Compound, Case, Theory, Remark, Result
amorphous SiO2 with 4.1 OH per nm², "surface O atom (bonded to Si, and to Si of the adsorbate; 0.4 Å below the adsorbate-free surface's top heavy atom) beside the adsorbed product of the step O-Si(nPr)Cl2* + H2O → O-Si(nPr)Cl(OH)* + HCl (earlier: Si(nPr)Cl3 binds at O-H and loses Cl as HCl), coverage 0.69 per nm²", r2SCAN on r2SCAN+rVV10 geometries, "one small patch, and a learned potential made the glass; the surface is metastable, as it has a lower form; the product may have lower forms", "Bader charge of O (ground state) -1.62 e; Bader charge of O (with the core hole, counting its charge) -0.91 e"
gas-phase dissociative electron attachment e⁻ + Hf(OMe)4(NCMe) → Hf(OMe)3(NCMe)⁻ + OCH3, NCMe: acetonitrile, B2GP-PLYP-D3(BJ)//ωB97X-D3(BJ), not checked against measurements, thermochemical threshold energy at 0 K 3.88 eV